Calculated properties

Formula & Space group & Theory & Result \\
\hline
La₄Zn₃In₅ & Pm & r2SCAN & 5d-projected local density of states at the Fermi level per eV per lanthanum atom 0.95; 4f-projected local density of states at the Fermi level per eV per lanthanum atom 0.064; 3d-projected local density of states at the Fermi level per eV per zinc atom 0.011; 5s-projected local density of states at the Fermi level per eV per indium atom 0.011; 5p-projected local density of states at the Fermi level per eV per indium atom 0.23 \\
TiNiAu2 & Pmmn & r2SCAN & 3d-projected local density of states at the Fermi level per eV per titanium atom 0.90; 3d-projected local density of states at the Fermi level per eV per nickel atom 0.35; 5d-projected local density of states at the Fermi level per eV per gold atom 0.095 \\